We ran r2SCAN+rVV10 on the etch step HF(g) → F (on 1 In) + H (on 1 P) (HF splitting its H-F bond, starting over In and P) on unpassivated InP(110) surface (in-plane cell area of 1.47 nm²) and found that its scissile F–H bond length in the transition structure is 1.33 angstrom and its lower-bound value of the transition structure's imaginary frequency is 752 cm-1.
We ran r2SCAN+rVV10 on the etch step HF(g) → F (on 3 Zn) + H (on 1 O), with the surface's O-Zn parted (HF splitting its H-F bond, starting over Zn and O) on wurtzite ZnO(10-10) fluorinated to 11.9 F nm⁻² (in-plane cell area of 1.34 nm²) (remark: the saddle covers only a later part of the step; the surface is metastable, as it has a lower form) and found that its scissile F–H bond length in the transition structure is 1.39 angstrom.